DFT results

At the PBE0-D3(BJ)/SMD//B3LYP-D4 level, the aqueous cleavage of the Hf-O bond of Hf(OSiH3)2(OH)-OSiH3 (a cluster model of a silicate of Hf) by acid hydrolysis with H3O⁺ (3 further explicit waters, etchant at 1 mol/L, hydrolysis) (remark: this method missed its lab check; includes the metal's uptake of water; the metal may hold too few waters; forms with a further bridge, which can be much lower, were left out) shows a complexation free energy at 25 °C (reactant complex minus separated reactants) of -53.3 kJ mol⁻¹, a free energy change from the separate reactants to the Hf-O bond-breaking transition state at 25 °C of 11.3 kJ mol⁻¹ and a Gibbs energy ΔG of the post-reactive complex relative to the reactants at infinite separation (25 °C) of -16.1 kJ mol⁻¹.
At the LC-ωPBE-D3(BJ)/SMD//B3LYP-D4 level, the aqueous cleavage of the Al-N bond of AlF2(H2O)-NHAl(OH)2(H2O) (a cluster model of AlN) by acid hydrolysis with H3O⁺ (3 further explicit waters, etchant at 1 mol/L, hydrolysis) (remark: this method missed its lab check; includes the metal's uptake of water; the metal may hold too few waters; forms with a further bridge, which can be much lower, were left out) shows a complexation free energy at 25 °C (reactant complex minus separated reactants) of -28.0 kJ mol⁻¹, a free energy change from the separate reactants to the Al-N bond-breaking transition state at 25 °C of 36.8 kJ mol⁻¹ and a Gibbs energy ΔG of the post-reactive complex relative to the reactants at infinite separation (25 °C) of -81.3 kJ mol⁻¹.
According to ωB97M-V/C-PCM//B3LYP-D4, the oxidation of the Si–Ge bond in the SiGe cluster model SiH2(GeH3)-GeH3 by H2O2 in aqueous solution (oxidation in a single elementary step, 1 molar etchant, 4 more waters included explicitly) (remark: this method missed its lab check) has a complexation free energy at 25 °C (reactant complex minus separated reactants) of 38.3 kJ mol⁻¹, an activation Gibbs energy ΔG‡ with respect to separated reactants, Si–O and Ge–O bonds forming, Si–Ge and O–O bonds breaking, 4 H transfers, 25 °C of 141.8 kJ mol⁻¹ and a Gibbs energy ΔG of the post-reactive complex relative to the reactants at infinite separation (25 °C) of -388.6 kJ mol⁻¹.
According to ωB97M-V/C-PCM//B3LYP-D4, Si–Si bond cleavage in the SiGe cluster model Si(OH)3-Si(SiH3)2GeH3 by F⁻ in aqueous solution (3 additional explicit H₂O, etchant at 1 mol L⁻¹, associative reaction path) (remark: this method missed its lab check) has a complexation free energy at 25 °C (reactant complex minus separated reactants) of 6.0 kJ mol⁻¹, a Gibbs free energy change at 25 °C from the separated reactants to transition state 1 (Si-F bond-forming step) of 42.6 kJ mol⁻¹, a Gibbs energy change from the separated reactants to the first intermediate (adduct) at 25 °C of 19.5 kJ mol⁻¹, a free energy of the Si–Si cleavage transition state TS2 at 25 °C relative to the reactants at infinite separation of 24.1 kJ mol⁻¹, a G(INT2) − G(separated reactants) at 25 °C (bond broken, new group on the center) of -16.5 kJ mol⁻¹ and a Gibbs free energy of TS3 (H transfer) relative to the separated reactants at 25 °C of 7.8 kJ mol⁻¹.